{"formula": "TaCo3Ga2", "sg": "No. 164", "xc": "r²SCAN", "mean interband ε″ (800–2500 nm)": 22}